DFT results

formula, space group, system, method, remark, result
CaCuCN, #129, -, MACE-MPA-0 (machine-learned potential), -, G_Hill 59.38 GPa; Hill-averaged Young's modulus 152.3 GPa; elastic constant C11 160.1 GPa; elastic constant C12 100.8 GPa; elastic constant C13 73.42 GPa; elastic constant C33 237.6 GPa
WTiMo₂S₈ (tungsten titanium molybdenum sulfide), #187, -, GFN1-xTB (tight binding), doubtful: it relaxed to a cell whose proportions differ from the given one's by over 8%, min. optical phonon freq. at Γ (imag. as negative) 12.77 1/cm
MgHg4S4Se, R3m, -0.8% biaxial strain in the (0001) plane, HISS, -, theoretical band-gap energy 1.21 eV
Ga7P2N4Sb, R3m, -, r²SCAN+rVV10, -, formation energy per atom -0.25 eV/atom
HgMg2ZnSeTe3, Amm2, -, r2SCAN, without LO-TO splitting, top zone-centre optical mode 282 1/cm
BaPdZn₂ intermetallic, #166, "(0001) plane strained biaxially by +3.6%, remaining dimensions unchanged", HSE06, -, density of electronic states g(E) within roughly 0.2 eV on either side of the Fermi level 0.482 states/eV per atom; mean magnitude of the group velocity on the Fermi surface 6.223 10⁵ m/s; energy difference ΔE with respect to the unstrained lattice 26.45 meV/atom; mean in-plane normal stress in the tension-positive convention 4.429 GPa
AuAsS₂, #6, -, rVV10, -, V/N 24.5 Å³/atom
HfNb₃N₄ (hafnium niobium nitride), #47, fixed HfZr₃N₄ cell, r2SCAN, -, density of electronic states g(E) within roughly 0.2 eV on either side of the Fermi level 0.497 states/eV per atom
CrB-type zirconium monosilicide, -, ε_biax = +2% in the (010) plane, LAK, doubtful, mean magnitude of the group velocity on the Fermi surface 4.373 10⁵ m/s
Li₂InI₃ (lithium indium iodide), #115, pressure: 4 GPa, r2SCAN, -, V/N 29.3 Å³/atom
HfRu₂TiO₈ (hafnium ruthenium titanium oxide), #65, -, PBEsol, -, density of electronic states g(E) within roughly 0.4 eV on either side of the Fermi level 0.572 states/eV per atom; G_Hill 87.96 GPa; Hill-averaged Young's modulus 235.3 GPa; Voigt-Reuss-Hill Poisson ratio ν_VRH 0.337; polycrystalline longitudinal sound velocity 7.129 km/s; polycrystalline shear wave velocity 3.531 km/s
Ti₃Ru₄Cu intermetallic, #166, -, rev-vdW-DF2, -, density of electronic states g(E) within roughly 0.2 eV on either side of the Fermi level 0.698 states/eV per atom